{"compound": "α-cristobalite SiO2(101) with 4.9 single silanols per nm²", "system": "reaction Ta-O-H* + GaMe3 → Ta-O-GaMe2* + CH4 (next cycle's ligand exchange; following O-H* + TaCl5 → O-TaCl4* + HCl and then O-TaCl4* + H2O → O-TaCl3(OH)* + HCl and then O-TaCl3(OH)* + H2O → O-TaCl2(OH)2* + HCl and then O-TaCl2(OH)2* + H2O → O-TaCl(OH)3* + HCl and then O-TaCl(OH)3* + H2O → O-Ta(OH)4* + HCl; the grafted Ta is bonded to one O and one OH of the surface), 1.63 nm² cell", "method": "HSE06-D3(BJ)//r²SCAN+rVV10", "remark": "other bonds change too", "theoretical thin-slab band gap with surface states for the activated complex [eV]": 5.35, "theoretical energy gap of the reacted thin slab including surface states once any gaseous product has left [eV]": 5.21, "position of the slab's highest filled level on the vacuum scale following the reaction and release of any volatile product [eV]": -6.85, "energy of the slab's lowest unoccupied state relative to the vacuum level after reaction and removal of any gas-phase product [eV]": -1.64}